First-principles data

r2SCAN+rVV10 run on α-cristobalite SiO2(101) with 4.9 Q3 silanols (single Si-OH) per nm², reaction O-Mn(iPr-amd)* + NH3 → O-Mn(NH2)* + HiPr-amd (co-reactant's ligand exchange; following O-H* + Mn(iPr-amd)2 → O-Mn(iPr-amd)* + HiPr-amd; the grafted Mn is bonded to one O and one OH of the surface; iPr-amd = N,N'-diisopropylacetamidinato), surface supercell of 1.63 nm² finished: zero-point correction to the activation barrier (from the adsorbed state) = -0.13 eV, zero-point correction to the transition-state energy (relative to the separated reactants) = -0.02 eV, zero-point correction to the adsorption energy before reaction = 0.11 eV
RPBE//r2SCAN+rVV10 run on monoclinic HfO2(001), hydroxylated, with 7.6 bridging OH groups per square nanometre, etch step *Hf + *OH + HF(g) + NH3(g) → *Hf-F + H2O(g) + NH3(g) (HF turning OH into H2O, with NH3 as the proton's relay), cell area 1.06 nm² (remark: not checked against measurements; a barrierless path may exist; a higher saddle may lie on the way; the saddle covers only a later part of the step) finished: activation barrier (from the start of the path) = 0.18 eV, transition-state energy (relative to the separated reactants) = -0.71 eV